Q: What does a mean-field microkinetic model on r²SCAN+rVV10//rev-vdW-DF2 (worse than guessing on published processes) give for thermal ALD Ni on Ni(111), pulse sequence Ni(CH2CHCH2)2 → O3 → H2 (doses: 10 Pa for 2 s then 100 Pa for 10 s then 100 Pa for 10 s, with 5 s purges) (remark: this model missed its lab check; the model has no sink for the precursor's carbon, so any that stays limits growth; self-limited growth)?
A: The net Ni growth per cycle at 100 °C is 1.7 atoms/nm², the net Ni growth per cycle at 200 °C is 1.8 atoms/nm² and the net Ni growth per cycle at 300 °C is 2.4 atoms/nm².